Computed values

According to rev-vdW-DF2, the decomposition of surface-bound SiH2I2 to surface-bound SiH2I and I on Si-terminated MnP-type RhSi(011) (b < a < c) bearing a F precoverage of 10.1 per nm² (1.58 nm² of surface per periodic cell) (remark: this method missed its lab check on clean surfaces' barriers; the layer has a lower arrangement that the search missed; the barrier may be too high, as the path starts above the reactants' lowest state; the surface itself rearranges; counts from the reactant's rearranged layer; the top may be too high, as its layer is in a higher form than the reactant's; may include a further rebuilding of the surface; the clean surface's value is doubtful) has a transition-state energy relative to that on the clean surface, both referenced to the gas phase of 2.08 eV.

At the rev-vdW-DF2 level, the elementary step Ru(acac)3* → Ru(CH3C(O)CHC(CH2)O)(acac)2* + H* on Ru(10-15) with 10.6 B nm⁻² preadsorbed (1.69 nm² cell, acac: acetylacetonate) (remark: this method missed its lab check on clean surfaces' barriers; the surface itself rearranges; the search may have missed a lower arrangement of the layer; it binds differently on the clean surface) shows a transition-state energy relative to that on the clean surface, both referenced to the gas phase of 2.43 eV.

At the r2SCAN+rVV10//rev-vdW-DF2 level, the reaction CoH(PF3)4* → CoH(PF3)3* + PF3* on Co/Si-terminated CoSi(100) precovered with 6.4 Cl per nm² (1.56 nm² cell) (remark: the same calculation in rev-vdW-DF2 missed its lab check on clean surfaces' barriers; the energy of spin polarization is rev-vdW-DF2's; the slab's lower magnetic state isn't used; the clean surface's value is doubtful) shows a transition-state energy relative to that on the clean surface, both referenced to the gas phase of 1.27 eV.

At the r2SCAN+rVV10//rev-vdW-DF2 level, the reaction Co(CO)* → Co* + CO* on Si-terminated CoSi2(111) precovered with 16.1 Si per nm² (1.12 nm² of surface per periodic cell) (remark: the same calculation in rev-vdW-DF2 missed its lab check on clean surfaces' barriers; the saddle has no imaginary mode on a rigid slab) shows a transition-state energy relative to that on the clean surface, both referenced to the gas phase of 1.28 eV.

At the optB88-vdW//rev-vdW-DF2 level, SiH3N(CH3)2* dissociation into SiH2N(CH3)2* and H* on Si-terminated TaSi2(10-12) with 17.7 preadsorbed Ta atoms per nm² (1.53 nm² of surface per periodic cell) (remark: the same calculation in rev-vdW-DF2 missed its lab check on clean surfaces' barriers; the layer has a lower arrangement that the search missed; the clean surface's value is doubtful) shows a transition-state energy relative to that on the clean surface, both referenced to the gas phase of -1.96 eV.

According to r2SCAN+rVV10//rev-vdW-DF2, HCHO* → HCO* + H* on acac-precovered Mo(110) (2.3 acac/nm²) (1.75 nm² cell, acac: acetylacetonate) (remark: the same calculation in rev-vdW-DF2 missed its lab check on clean surfaces' barriers; the layer has a lower arrangement that the search missed; the clean surface's cell may differ in width) has a transition-state energy relative to that on the clean surface, both referenced to the gas phase of 0.31 eV.

At the optB88-vdW//rev-vdW-DF2 level, the reaction IrF6* → IrF5* + F* on Ir(211) precovered with 7.3 O per nm² (1.09 nm² cell) (remark: the same calculation in rev-vdW-DF2 missed its lab check on clean surfaces' barriers; the layer rearranges into a higher form than its reference, and a lower one may exist; it binds differently on the clean surface) shows a transition-state energy relative to that on the clean surface, both referenced to the gas phase of 2.28 eV.

At the r2SCAN+rVV10//rev-vdW-DF2 level, the reaction Al(CH3)2Cl* → Al(CH3)2* + Cl* on Al-terminated γ-TiAl(110) precovered with 7.3 Br per nm² (1.37 nm² of surface per periodic cell) (remark: the same calculation in rev-vdW-DF2 missed its lab check on clean surfaces' barriers; the layer has a lower arrangement that the search missed; the surface itself rearranges; may include a further rebuilding of the surface; the slab's lower magnetic state isn't used; it binds differently on the clean surface) shows a transition-state energy relative to that on the clean surface, both referenced to the gas phase of 0.56 eV.

According to RPBE//rev-vdW-DF2, the ALD surface step RhCl3* + Zn* → RhCl2* + ZnCl* on Rh(111) with 15.9 nm⁻² of preadsorbed Zn (1.01 nm² of surface per periodic cell) (remark: only an estimate, as no saddle converged; a reactant or product has no intact minimum; it binds differently on the clean surface) has a transition-state energy relative to that on the clean surface, both referenced to the gas phase of 3.42 eV.

According to r2SCAN+rVV10//rev-vdW-DF2, the reaction WCl6* → WCl5* + Cl* on Si-terminated tetragonal WSi2(112) precovered with 4.8 CH3 per nm² (1.24 nm² cell) (remark: the same calculation in rev-vdW-DF2 missed its lab check on clean surfaces' barriers; the barrier may be too high, as the path starts above the reactants' lowest state; the layer rearranges into a higher form than its reference, and a lower one may exist; it binds differently on the clean surface) has a transition-state energy relative to that on the clean surface, both referenced to the gas phase of 2.41 eV.

According to r2SCAN+rVV10//rev-vdW-DF2, Si2H6* + Cl* → SiH3SiH2* + HCl* at the Si-terminated (10-12) facet of NbSi2 with 9.1 Cl per nm² already preadsorbed (1.53 nm² of surface per periodic cell) (remark: the same calculation in rev-vdW-DF2 missed its lab check on clean surfaces' barriers; the layer has a lower arrangement that the search missed; the barrier may be too high, as the path starts above the reactants' lowest state; the surface itself rearranges; the layer rearranges into a higher form than its reference, and a lower one may exist; the search may have missed a lower arrangement of the layer; may include a further rebuilding of the surface; it binds differently on the clean surface) has a transition-state energy relative to that on the clean surface, both referenced to the gas phase of 2.06 eV.

At the r2SCAN+rVV10//rev-vdW-DF2 level, the reaction TiCpCl3* → Ti(cyclo[CCHCHCHCH])Cl3* + H* on Si-terminated C54-TiSi2(111) precovered with 17.6 Ti per nm² (1.36 nm² of surface per periodic cell) (remark: the same calculation in rev-vdW-DF2 missed its lab check on clean surfaces' barriers; only an estimate, as no saddle converged; it binds differently on the clean surface; further bonds break past the saddle) shows a transition-state energy relative to that on the clean surface, both referenced to the gas phase of -4.61 eV.

At the optB88-vdW//rev-vdW-DF2 level, the reaction H2* → 2 H* on Al-terminated Al3Ta(110) precovered with 8.6 CH3 per nm² (1.4 nm² of surface per periodic cell) (remark: the same calculation in rev-vdW-DF2 missed its lab check on clean surfaces' barriers; the layer has a lower arrangement that the search missed; the saddle is mainly another motion than the bond's breaking; it binds differently on the clean surface) shows a transition-state energy relative to that on the clean surface, both referenced to the gas phase of -0.38 eV.

According to RPBE//rev-vdW-DF2, decomposition of SiH2I2* to SiH2I* + I* on Ru/Si-terminated RuSi(110) in the CsCl structure type, preloaded with 5.1 I/nm² (0.97 nm² of surface per periodic cell) (remark: the barrier may be too low, as DFT didn't follow the whole path; it binds differently on the clean surface; the clean surface's value is doubtful) has a transition-state energy relative to that on the clean surface, both referenced to the gas phase of 2.64 eV.

At the r2SCAN+rVV10//rev-vdW-DF2 level, the reaction Si2H6* → 2 SiH3* on Si-terminated IrSi(011) (axes b < a < c) precovered with 4.4 PF3 per nm² (1.57 nm² of surface per periodic cell) (remark: the same calculation in rev-vdW-DF2 missed its lab check on clean surfaces' barriers; only an estimate, as no saddle converged; it binds differently on the clean surface; the clean surface's value is doubtful; further bonds break past the saddle) shows a transition-state energy relative to that on the clean surface, both referenced to the gas phase of 0.87 eV.

According to optB88-vdW//rev-vdW-DF2, the reaction Ni(dmap)2* → Ni(CH3N(CH3)CH2C(CH3)O)(dmap)* + H* on Al/Ni-terminated NiAl(110) precovered with 12.2 Al per nm² (1.64 nm² cell, dmap: 1-dimethylamino-2-propoxide) (remark: the same calculation in rev-vdW-DF2 missed its lab check on clean surfaces' barriers; the clean surface was searched harder than the layer; only an estimate, as no saddle converged; further bonds break past the saddle) has a transition-state energy relative to that on the clean surface, both referenced to the gas phase of -0.17 eV.

According to rev-vdW-DF2, scission of Mo(CO)6* into Mo(CO)5* and CO* on Si-terminated MoSi2 (112) in its tetragonal form, precovered with 6.1 Cl atoms per nm² (1.65 nm² of surface per periodic cell) (remark: this method missed its lab check on clean surfaces' barriers; the surface itself rearranges; the search may have missed a lower arrangement of the layer; may include a further rebuilding of the surface; it binds differently on the clean surface) has a transition-state energy relative to that on the clean surface, both referenced to the gas phase of 0.93 eV.

According to optB88-vdW//rev-vdW-DF2, Pt(CH3)2(CO)2* → Pt(CH2)(CH3)(CO)2* + H* on Si-terminated PtSi(011) (b < a < c) with 5.7 Cl nm⁻² preadsorbed (1.58 nm² of surface per periodic cell) (remark: the same calculation in rev-vdW-DF2 missed its lab check on clean surfaces' barriers; the surface itself rearranges; it binds differently on the clean surface) has a transition-state energy relative to that on the clean surface, both referenced to the gas phase of 1.80 eV.